Computed values

formula	space group	system	functional	remark	result
cobalt	P6<sub>3</sub>/mmc, hexagonal	ledge along [0001] on the (10-10)-oriented surface, unreconstructed, terrace ending in a close pair of planes, one layer high, from the vicinal (2-1-10) surface with terraces 3.7 Å wide, second lowest-energy edge termination in PBEsol, whose least coordinated atom is Co with 5 neighbours, for the Co atom with 5 neighbours within 2.92 Å	PBEsol	-	outward displacement from the bulk site (normal to the vicinal surface) -0.21 Å; mean change in its bond lengths from the bulk -4.4 %; centre of its occupied d states (relative to the Fermi level) -2.04 eV; atomic magnetic moment 1.91 μB
wurtzite GaN	P63mc	Zn on Ga's site next to a vacancy of Ga, charge -1, spin 3/2, about C1 symmetry, nucleus: N with 2 Ga at 1.90 Å and 1 Zn at 1.97 Å, with the most spin	HSE06	-	net p spin on the atom (in its PAW sphere) 0.537 electrons
Mo(110)/monoclinic HfO<sub>2</sub>(010)/Mo(110) with an excess of 5.6 O atoms nm⁻²	-	interstitial H (1.6 Å into the monoclinic HfO2(010) from the electrode's outer plane; nearest its centre are H at 0.0 Å, Mo at 1.8 Å and Hf at 2.0 Å) in a stack	PBEsol on r2SCAN geometries	atoms' shifts narrowly missed their lab check; one small model of the interface	initial-state O 1s binding-energy shift caused by the defect (one atom 2.7 Å from the defect's centre, the higher in value of 2 sorts there) 0.00 eV; initial-state Mo 3d binding-energy shift caused by the defect (one atom 2.8 Å from the defect's centre) 0.01 eV; initial-state Mo 3d binding-energy shift caused by the defect (one atom 2.9 Å from the defect's centre) -0.21 eV; initial-state Hf 4f binding-energy shift caused by the defect (one atom 3.3 Å from the defect's centre) -0.05 eV; initial-state O 1s binding-energy shift caused by the defect (mean over 2 atoms 3.4 Å from the defect's centre) -0.05 eV; initial-state Mo 3d binding-energy shift caused by the defect (one atom 3.4 Å from the defect's centre) 0.08 eV
amorphous In-Ga-Zn oxide (In:Ga:Zn = 5:1:3)	-	O atom (of those within 4 Å) whose 1s level changes most at an O vacancy holding one H (charge -1; with two electrons trapped on metals)	r2SCAN	such values missed their lab check; a learned potential made the glass; most sites may ionize in a larger cell; most sites are probably less stable than at charge +1	size of the quadrupole coupling C_Q of ¹⁷O (mean over 18 sites) 3.60 MHz; size of the quadrupole coupling C_Q of ¹⁷O (lowest of 18 sites) 1.87 MHz; size of the quadrupole coupling C_Q of ¹⁷O (highest of 18 sites) 6.35 MHz; scatter (1σ) of the size of the quadrupole coupling C_Q of ¹⁷O (over 18 sites) 1.24 MHz; size of the quadrupole coupling C_Q of ¹⁷O (mean over the 4 sites where it's bonded to 2 In and 2 Zn) 3.01 MHz; size of the quadrupole coupling C_Q of ¹⁷O (mean over the 3 sites where it's bonded to 1 In, 1 Ga and 1 Zn) 5.00 MHz